| compound | space group | system | method | calculated band gap [eV] |
|---|---|---|---|---|
| Au1 K1 Na2 O2(001) slab | Pnnm | film 5.9 angstroms in thickness | HSE06@PBE | 2.29 |
| Sr2ZrTiO6 | Fm-3m | - | HSE06 | 3.94 |